Bi2O3 (space group Fdd2); HSEsol; calculated VBM–CBM gap 2.3 eV; vs measured: Bi2O3 (phase not stated): band gap = 2.8 eV (n-type electrode)
NiHgSi4 (space group P4/mmm), at 6 GPa; PBE+SOC; density of states within about 0.2 eV of the Fermi energy 0.434 states/eV per atom